orthorhombic ZrCoH3 (space group Cmcm), (100) slab, 7.1 Å thick layer
functional: MACE-MPA-0 (machine-learned potential)
surface energy: 1.57 J/m²

hexagonal close-packed Mg, (0001) slab, 12.8 Å thick layer
functional: rSCAN
remark: doubtful: it includes the strain energy of another functional's geometry
surface energy: 0.54 J/m²
experiment: Mg (P63/mmc): mean surface energy 0.79 J/m²